Calculations on TiNi15Ge4 [P4/mmm] with DFT (r2SCAN) yield a bare plasma frequency ω$_{pl}$ of 1.68 eV, an rms band velocity at the Fermi level of 1.46 ×10⁵ m/s, a product of resistivity and mean free path of 29.0 ×10⁻¹⁶ Ω m², a minimum plasma frequency of 1.40 eV, a maximum Drude plasma frequency of 1.81 eV and a ρλ along the most favorable axis of 26.2 ×10⁻¹⁶ Ω m². Calculations on FeNi8Si2 [Immm] with DFT (r2SCAN) yield a bare plasma frequency ω$_{pl}$ of 2.59 eV, an rms band velocity at the Fermi level of 2.33 ×10⁵ m/s, a product of resistivity and mean free path of 20.0 ×10⁻¹⁶ Ω m², a minimum plasma frequency of 2.43 eV, a maximum Drude plasma frequency of 2.82 eV and a ρλ along the most favorable axis of 17.1 ×10⁻¹⁶ Ω m². Calculations on monoclinic nickel platinum selenide Ni$_2$PtSe$_6$ [#12] with r²SCAN+rVV10 yield a bare plasma frequency ω$_{pl}$ of 3.50 eV, an rms band velocity at the Fermi level of 4.58 ×10⁵ m/s, a product of resistivity and mean free path of 19.6 ×10⁻¹⁶ Ω m², a minimum plasma frequency of 3.33 eV, a maximum Drude plasma frequency of 3.67 eV and a ρλ along the most favorable axis of 18.6 ×10⁻¹⁶ Ω m². With DFT (r2SCAN), we obtain for orthorhombic manganese antimonide MnSb$_3$ [#62] a bare plasma frequency ω$_{pl}$ of 2.63 eV, an rms band velocity at the Fermi level of 4.56 ×10⁵ m/s, a product of resistivity and mean free path of 34.7 ×10⁻¹⁶ Ω m², a minimum plasma frequency of 2.33 eV, a maximum Drude plasma frequency of 3.00 eV and a ρλ along the most favorable axis of 27.6 ×10⁻¹⁶ Ω m². Calculations on orthorhombic intermetallic SrMg$_2$Au [#63] with DFT (r2SCAN) yield a bare plasma frequency ω$_{pl}$ of 4.26 eV, an rms band velocity at the Fermi level of 5.92 ×10⁵ m/s, a product of resistivity and mean free path of 17.7 ×10⁻¹⁶ Ω m², a minimum plasma frequency of 3.59 eV, a maximum Drude plasma frequency of 4.81 eV and a ρλ along the most favorable axis of 13.8 ×10⁻¹⁶ Ω m². Calculations on tetragonal intermetallic TiV$_2$Ir [#131] with DFT (r2SCAN) yield a bare plasma frequency ω$_{pl}$ of 3.63 eV, an rms band velocity at the Fermi level of 3.45 ×10⁵ m/s, a product of resistivity and mean free path of 13.9 ×10⁻¹⁶ Ω m², a minimum plasma frequency of 3.42 eV, a maximum Drude plasma frequency of 4.03 eV and a ρλ along the most favorable axis of 11.7 ×10⁻¹⁶ Ω m². With DFT (r2SCAN), we obtain for orthorhombic calcium gold germanide CaAu$_2$Ge [#63] a bare plasma frequency ω$_{pl}$ of 3.70 eV, an rms band velocity at the Fermi level of 5.69 ×10⁵ m/s, a product of resistivity and mean free path of 21.8 ×10⁻¹⁶ Ω m², a minimum plasma frequency of 3.14 eV, a maximum Drude plasma frequency of 4.15 eV and a ρλ along the most favorable axis of 17.6 ×10⁻¹⁶ Ω m². With DFT (r2SCAN), we obtain for Ca2MgPt4Ga3 [P-4m2] a bare plasma frequency ω$_{pl}$ of 4.09 eV, an rms band velocity at the Fermi level of 5.87 ×10⁵ m/s, a product of resistivity and mean free path of 18.2 ×10⁻¹⁶ Ω m², a minimum plasma frequency of 3.85 eV, a maximum Drude plasma frequency of 4.21 eV and a ρλ along the most favorable axis of 16.4 ×10⁻¹⁶ Ω m². With DFT (r2SCAN), we obtain for orthorhombic lanthanum zinc silicide LaZnSi [#47] a bare plasma frequency ω$_{pl}$ of 3.12 eV, an rms band velocity at the Fermi level of 3.82 ×10⁵ m/s, a product of resistivity and mean free path of 20.7 ×10⁻¹⁶ Ω m², a minimum plasma frequency of 2.85 eV, a maximum Drude plasma frequency of 3.31 eV and a ρλ along the most favorable axis of 18.8 ×10⁻¹⁶ Ω m². With r²SCAN+rVV10, we obtain for Hf3Te4 [P63/m] a bare plasma frequency ω$_{pl}$ of 1.90 eV, an rms band velocity at the Fermi level of 3.54 ×10⁵ m/s, a product of resistivity and mean free path of 56.3 ×10⁻¹⁶ Ω m², a minimum plasma frequency of 1.29 eV, a maximum Drude plasma frequency of 2.14 eV and a ρλ along the most favorable axis of 46.9 ×10⁻¹⁶ Ω m². Calculations on tetragonal intermetallic CuGa$_4$Al [#140] with DFT (r2SCAN) yield a bare plasma frequency ω$_{pl}$ of 6.87 eV, an rms band velocity at the Fermi level of 9.64 ×10⁵ m/s, a product of resistivity and mean free path of 11.0 ×10⁻¹⁶ Ω m², a minimum plasma frequency of 6.14 eV, a maximum Drude plasma frequency of 8.13 eV and a ρλ along the most favorable axis of 8.47 ×10⁻¹⁶ Ω m². Calculations on Sr2PtZn6 [P-3m1] with DFT (r2SCAN) yield a bare plasma frequency ω$_{pl}$ of 4.55 eV, an rms band velocity at the Fermi level of 6.48 ×10⁵ m/s, a product of resistivity and mean free path of 16.4 ×10⁻¹⁶ Ω m², a minimum plasma frequency of 4.27 eV, a maximum Drude plasma frequency of 4.68 eV and a ρλ along the most favorable axis of 15.7 ×10⁻¹⁶ Ω m². With DFT (r2SCAN), we obtain for orthorhombic intermetallic Tb$_3$Zn$_{11}$ [#71] a bare plasma frequency ω$_{pl}$ of 4.06 eV, an rms band velocity at the Fermi level of 5.22 ×10⁵ m/s, a product of resistivity and mean free path of 16.8 ×10⁻¹⁶ Ω m², a minimum plasma frequency of 3.36 eV, a maximum Drude plasma frequency of 5.04 eV and a ρλ along the most favorable axis of 11.7 ×10⁻¹⁶ Ω m². With DFT (r2SCAN), we obtain for Ca5Ni6Ge6 [Im-3m] a bare plasma frequency ω$_{pl}$ of 3.57 eV, an rms band velocity at the Fermi level of 4.93 ×10⁵ m/s and a product of resistivity and mean free path of 20.2 ×10⁻¹⁶ Ω m². With DFT (r2SCAN), we obtain for orthorhombic intermetallic Sr$_2$CaPd [#62] a bare plasma frequency ω$_{pl}$ of 2.28 eV, an rms band velocity at the Fermi level of 3.47 ×10⁵ m/s, a product of resistivity and mean free path of 34.9 ×10⁻¹⁶ Ω m², a minimum plasma frequency of 1.81 eV, a maximum Drude plasma frequency of 2.57 eV and a ρλ along the most favorable axis of 28.8 ×10⁻¹⁶ Ω m². Calculations on monoclinic Sr$_4$GeSb [#15] with DFT (r2SCAN) yield a bare plasma frequency ω$_{pl}$ of 1.78 eV, an rms band velocity at the Fermi level of 4.45 ×10⁵ m/s, a product of resistivity and mean free path of 81.1 ×10⁻¹⁶ Ω m², a minimum plasma frequency of 0.39 eV, a maximum Drude plasma frequency of 3.01 eV and a ρλ along the most favorable axis of 30.0 ×10⁻¹⁶ Ω m².